First-principles data

orthorhombic K2CuP in Cmcm, #63 by PBEsol => magnitude ratio of negative to positive mode contributions to the CTE at 300 K (PBEsol) 0.0 %, adiabatic compression heating coefficient at 300 K calculated with PBEsol 17.1 K/GPa
hexagonal KBaP in P6_3/mmc, #194 by PBEsol => magnitude ratio of negative to positive mode contributions to the CTE at 300 K (PBEsol) 0.0 %, adiabatic compression heating coefficient at 300 K calculated with PBEsol 17.7 K/GPa